Computed values

B4NP2As (P3m1) was studied in mBEEF, where its me* equals 0.28 mₑ. Within PBEsol, CuCoIrTa (No. 216) is found to have a formation enthalpy of -0.24 eV per atom. Zn2HgCdS4 (No. 1) was studied in PET-OMat-S (machine-learned potential), where its formation enthalpy equals -0.58 eV per atom. Within PBEsol, CoU2C2 (No. 139) (remark: without LO-TO splitting) is found to have a highest-frequency Γ mode without LO–TO splitting of 692 cm^-1.